Computed values

porous low-k organosilicate glass (SiCOH) with two methyl groups per three Si atoms (simulated as Si27C18O45H54), one He atom, at one supercell's bottleneck, with a closest He–H contact of 2.96 Å and its centre 2.95 Å from the nearest atom of the empty host by rev-vdW-DF2 on r2SCAN+rVV10 geometries (remark: not checked against measurements; the glass is a bond-switching model) => permeation barrier (highest point on the lowest-barrier path through the glass, relative to the free gas) -0.03 eV, E_a for diffusion (highest transition state on the easiest route through the glass vs. the most stable site) 0.01 eV
amorphous SiO2 (densified), one Kr atom, at one cell's limiting aperture, a ring window of 8 Si and 8 O atoms, centered 1.69 Å from the closest atom of the undeformed glass, nearest contact Kr–O 2.60 Å by PBE0-D3(BJ) on r2SCAN+rVV10 geometries (remark: not checked against measurements; the glass is a bond-switching model) => permeation barrier (highest point on the lowest-barrier path through the glass, relative to the free gas) 2.79 eV, E_a for diffusion (highest transition state on the easiest route through the glass vs. the most stable site) 2.80 eV